DFT results

formula  case  method  remark  O K-edge onset energy (σ = 0.25 Mb) [eV]  centroid energy of the O K-edge absorption spectrum between 528 and 548 eV [eV]  oxygen K-edge absorption peak energy (1st of 3 peaks) [eV]  O K-edge absorption peak energy (2nd of 3 peaks) [eV]  energy of the 3rd of 3 peaks in the O K-edge XAS spectrum [eV]
a-InGaZnO4 model prepared by cooling at 270 K/ps  O atom (of a hydroxyl; neighbours Zn at 1.86 Å (which has 3 O), Zn at 1.96 Å (5 O); H at 0.983 Å; 0.98 Å from the defect) at interstitial H (charge +1; as a hydroxyl; nearest metals Zn at 2.3 Å, Zn at 2.4 Å, Ga at 2.5 Å, Ga at 2.8 Å and In at 3.2 Å), broadening of 1 eV, energy axis shifted so the ZnO peak matches experiment  r2SCAN with a full core hole  such values missed their lab check; a learned potential made the glass  533.22  539.55  537.1  539.9  545.1